DFT results

the reaction Ru(C6H6)(chd)* → Ru(chd)* + C6H6* on Al-terminated RuAl(100), chd: 1,3-cyclohexadiene by optB88-vdW//rev-vdW-DF2 (remark: this method puts whole depositions too far uphill) => ΔEr (each adsorbed species calculated separately) -2.53 eV
Si(001)-(2×1) with spectator H adatoms and a single Ge atom buried directly below the reaction site, reaction Cl* + H* → HCl(g) (recombinative desorption) at neighbouring atoms of two dimers in one row (Si-Cl and Si-H), A = 2.36 nm² per surface cell by r2SCAN+rVV10 (remark: not checked against measurements) => reaction energy with products at infinite separation 3.18 eV, surface reaction energy excluding product desorption 3.14 eV, E_des of the gaseous product 0.03 eV
reaction Rh(cod)(Cp)* → Rh(Cp)* + cod* on Rh(211), cod: 1,5-cyclooctadiene by optB88-vdW//rev-vdW-DF2 (remark: this method puts whole depositions too far uphill) => ΔEr (each adsorbed species calculated separately) -1.61 eV
amorphous Ta2O5 with 4.7 OH per nm², reaction O-[C3H9Si]* + Hf(NMe2)4 → O-Hf(NMe2)3* + [C3H9Si]NMe2 (Hf(NMe2)4 = tetrakis(dimethylamido)hafnium) at a full inhibitor layer of (dimethylamino)trimethylsilane (bound by SiMe3(NMe2) + H* → SiC3H9* + C2H7N; 3.9 per nm²), less one molecule per cell,, 1.27 nm² cell by r2SCAN+rVV10 (remark: not checked against measurements; one patch of a glass that a learned potential made; the slab has a lower form) => reaction energy from the separated reactants to the adsorbed products -0.07 eV, net reaction energy with reactants and products at infinite separation -0.46 eV
amorphous Si3N4, reaction Si-N + HCl → Si-Cl + H-N of one molecule with one Si-N bond, at one 1.77 Å bond picked for a low transition state, with the attacked Si bonded to 4 N, and the leaving N to 3 Si at angles of 108° and 123° to the bond by rev-vdW-DF2 on r2SCAN+rVV10 geometries (remark: the same calculation in r2SCAN+rVV10 missed its lab check on reaction energies; a learned potential made the glass; the molecule splits at another bond first; the attacked bond doesn't fully break) => energy of reaction from the separated gas molecule and glass, negative when energetically favored 1.40 eV
reaction Ru(dmbd)* + O* → Ru(CH3C(CH)C(CH2)CH3)* + OH* on Ru(0001), dmbd: 2,3-dimethylbutadiene by rev-vdW-DF2 (remark: this method puts whole depositions too far uphill) => ΔEr (each adsorbed species calculated separately) 0.51 eV
CH2CC + O → CHCC + OH reaction with all species adsorbed on Mo(110) by optB88-vdW//rev-vdW-DF2 (remark: not checked against measurements) => ΔEr (each adsorbed species calculated separately) 0.78 eV
vitreous Al2O3, reaction Al-O + HBr → Al-Br + H-O of one molecule with one Al-O bond, one representative scissile bond (1.91 Å), attacked Al centre bound to 5 O, leaving-group O bound to 4 Al at 91°, 92° and 156° to the scissile bond by r2SCAN+rVV10 (remark: this method missed its lab check on reaction energies; a learned potential made the glass; other bonds change too; the search is unsure in glasses with a metal; the molecule falls apart with no barrier; the attacked bond doesn't fully break) => energy of reaction from the separated gas molecule and glass, negative when energetically favored 3.04 eV
otherwise H-terminated Ge(001)-(2×1), reaction GeH3* → GeH* + H2(g) (elimination from an adsorbed fragment; the group's H leaves with one of its own H atoms) at the two atoms of one dimer (Ge-GeH3 and Ge-H), A = 2.56 nm² per surface cell by ωB97M-V//r2SCAN+rVV10 (remark: not checked against measurements; the surface rearranged as it relaxed) => reaction energy with products at infinite separation 1.35 eV, surface reaction energy excluding product desorption 1.30 eV, E_des of the gaseous product 0.05 eV
amorphous HfO2 with 6.7 OH/nm², reaction O-H* + HfCp2Cl2 → O-Hf(C5H5)2Cl* + HCl (HfCp2Cl2 = dichlorobis(cyclopentadienyl)hafnium) at a full inhibitor layer of butanethiol (bound by BuSH + OH* → C4H9S* + H2O; 3.3 per nm²), A = 1.19 nm² per cell by HSE06-D3(BJ)//r2SCAN+rVV10 (remark: not checked against measurements; a surface atom is drawn up, over an unknown barrier; one patch of a glass that a learned potential made) => net reaction energy with reactants and products at infinite separation 1.16 eV
chain-C6(ad) → 2 CCC(ad) on the Si termination of CoSi2(111), chain-C6: a chain of bare carbon atoms by rev-vdW-DF2 (remark: not checked against measurements; the surface itself rearranges) => ΔEr (each adsorbed species calculated separately) 1.22 eV
dissociation step *SiFN(CH3)2 → *N(CH3)2 + *SiF on the (111) facet of NiSi terminated by both Ni and Si by optB88-vdW//rev-vdW-DF2 (remark: not checked against measurements; the surface itself rearranges) => ΔEr (each adsorbed species calculated separately) -0.20 eV
(0001)-oriented hexagonal La2O3 with a hydroxyl-terminated surface carrying 10.0 OH sites per nm², reaction OH* + BuSH → SBu* + H2O (BuSH = butanethiol), A = 1.20 nm² per cell by rev-vdW-DF2//r2SCAN+rVV10 (remark: not checked against measurements; the slab has a lower form; the surface has many forms, and lower ones may exist) => reaction energy from the separated reactants to the adsorbed products -0.93 eV, net reaction energy with reactants and products at infinite separation -0.20 eV, product desorption energy 0.73 eV
amorphous SiO2 with 4.1 OH/nm², reaction O-[C5H13O2Si]* + Ru(EtCp)(dmpd) → O-Ru(EtCp)* + [C5H13O2Si]dmpd (Ru(EtCp)(dmpd) = (2,4-dimethylpentadienyl)(ethylcyclopentadienyl)ruthenium) at a full inhibitor layer of trimethoxy(propyl)silane (bound by Si(nPr)(OMe)3 + H* → SiC5H13O2* + CH4O; 2.8 per nm²), less one molecule per cell,, A = 1.45 nm² per cell by HSE06-D3(BJ)//r2SCAN+rVV10 (remark: not checked against measurements; one patch of a glass that a learned potential made; the separated products may be too high; the slab has a lower form) => net reaction energy with reactants and products at infinite separation 2.77 eV
reaction SiN(CH3)2* → N(CH3)2* + Si* on Si-terminated TiSi(210) (axes b < c < a) by RPBE//rev-vdW-DF2 (remark: not checked against measurements) => ΔEr (each adsorbed species calculated separately) 0.30 eV
bare (100)-oriented MgO substrate, etch step *OH + *OH → *O + H2O(g) (H2O forming from OH and a neighbouring OH; once the site has reacted with 2 HF), simulation cell of 1.41 nm² by RPBE//r2SCAN+rVV10 (remark: not checked against measurements; the initial surface may have a lower form) => reaction energy ΔE with the products at infinite separation 0.53 eV, reaction energy (to the adsorbed products, before desorption) -0.45 eV
clean W(110) surface, reaction Ru(tmm)(CO)3 → C7H5O3Ru* + H* (by C-H scission; Ru(tmm)(CO)3 = tricarbonyl(trimethylenemethane)ruthenium), A = 1.13 nm² per cell by rev-vdW-DF2//r2SCAN+rVV10 (remark: not checked against measurements) => reaction energy from the separated reactants to the adsorbed products -5.94 eV
clean GaAs(110), reaction Zn (adatom) + Ga (top layer) → Zn (top layer) + Ga (adatom) (an adatom's exchange into the top layer), 1.35 nm² cell by HSE06-D3(BJ)//r2SCAN+rVV10 (remark: not checked against measurements) => reaction energy, E(products) − E(reactants) 0.15 eV
vitreous InGaZnO4, reaction Ga-O + H2 → Ga-H + H-O of one molecule with one Ga-O bond, one representative bond, r = 2.01 Å, attacked atom Ga (neighbors O ×5), leaving atom O (neighbors Ga ×2, Zn ×2, angles to the bond 89°/106°/126°) by r2SCAN+rVV10 (remark: this method missed its lab check on reaction energies; a learned potential made the glass; other bonds change too; the search is unsure in glasses with a metal; reducing the cations instead may be far more favourable) => energy of reaction from the separated gas molecule and glass, negative when energetically favored 1.14 eV
reaction CHNH2* → NH2* + CH* on Si/Ti-terminated C54-TiSi2(131) (axes a < b < c) by r2SCAN+rVV10//rev-vdW-DF2 (remark: not checked against measurements) => ΔEr (each adsorbed species calculated separately) -0.85 eV
Co(0001) at a terrace loading of 4.8 I/nm², etch step *CoI + *I → CoI2(g) (the Co is an adatom, and takes I from the terrace), surface area of 0.84 nm² per cell by RPBE//r2SCAN+rVV10 (remark: not checked against measurements; another form of the site takes a further ligand with no barrier) => ΔE_rxn with the product adsorbed in its lowest-energy form found -0.41 eV
vitreous SrTiO3, reaction Sr-O + H2O → Sr-OH + H-O of one molecule with one Sr-O bond, for cleavage of one typical Sr–O bond of length 2.59 Å, Sr center bound to 7 O, departing O bound to 1 Ti and 3 Sr, angles at O of 89°, 97° and 110° to the bond by rev-vdW-DF2 on r2SCAN+rVV10 geometries (remark: the same calculation in r2SCAN+rVV10 missed its lab check on reaction energies; a learned potential made the glass; other bonds change too; the search is unsure in glasses with a metal; the attacked bond doesn't fully break) => energy of reaction from the separated gas molecule and glass, negative when energetically favored 0.26 eV
reaction TiNI* + H* → TiN* + HI* on N/Ti-terminated TiN(100) by r2SCAN+rVV10//rev-vdW-DF2 (remark: this method puts whole depositions too far uphill) => ΔEr (each adsorbed species calculated separately) 2.73 eV
the reaction Al(N(CH3)2)3F* → Al(N(CH3)2)2F* + N(CH3)2* on Al-terminated Al3Ta(110) by optB88-vdW//rev-vdW-DF2 (remark: this method puts whole depositions too far uphill) => ΔEr (each adsorbed species calculated separately) -0.86 eV
AlBr* and CH3CH(CH2)CH3* formation from Al(CH3CH(CH2)CH3)Br* on the Al3Sc(111) surface terminated by aluminum and scandium by r2SCAN+rVV10//rev-vdW-DF2 (remark: this method puts whole depositions too far uphill) => ΔEr (each adsorbed species calculated separately) 0.33 eV
bare Cu(111), reaction HfCp(NMe2)3 → C11H22HfN3* + H* (by C-H scission; HfCp(NMe2)3 = (cyclopentadienyl)tris(dimethylamido)hafnium), 0.88 nm² cell by rev-vdW-DF2//r2SCAN+rVV10 (remark: not checked against measurements) => reaction energy from the separated reactants to the adsorbed products -0.50 eV
fragmentation Ta(CH3O)(NH3)(a) → Ta(CH3O)(a) + NH3(a) on (10-11)-oriented ε-TaN with nitrogen termination by RPBE//rev-vdW-DF2 (remark: this method puts whole depositions too far uphill) => ΔEr (each adsorbed species calculated separately) -0.50 eV
the reaction SiCH3* + H* → CH4* + Si* on Si-terminated IrSi(011) (axes b < a < c) by RPBE//rev-vdW-DF2 (remark: not checked against measurements) => ΔEr (each adsorbed species calculated separately) 0.24 eV
the reaction HCO* → CH* + O* on Si-terminated MnP-type RhSi(011) (axes b < a < c) by rev-vdW-DF2 (remark: not checked against measurements) => ΔEr (each adsorbed species calculated separately) 0.71 eV
otherwise H-terminated GaN(0001)-(2×2) with N adatoms, reaction C2H5* + H* → C2H6(g) (recombinative desorption) at an adatom and the nearest rest atom (N-C2H5 and Ga-H), A = 1.05 nm² per surface cell by RPBE//r2SCAN+rVV10 (remark: not checked against measurements; the reference surface relaxed to a lower form) => reaction energy with products at infinite separation 1.43 eV, surface reaction energy excluding product desorption 1.66 eV, E_des of the gaseous product -0.24 eV
clean Si(001)-(2×1) with a subsurface Sn atom under the reaction site, reaction AsH3(g) → AsH2* + H* (dissociative adsorption) at the two atoms of one dimer (bare Si and bare Si), A = 2.36 nm² per surface cell by HSE06-D3(BJ)//r2SCAN+rVV10 (remark: not checked against measurements) => E_rxn (product vs. separated reactants) -2.55 eV
clean Ir(111) surface, reaction H2 → H* + H*, A = 1.02 nm² per cell by rev-vdW-DF2//r2SCAN+rVV10 (remark: not checked against measurements) => reaction energy from the separated reactants to the adsorbed products -0.72 eV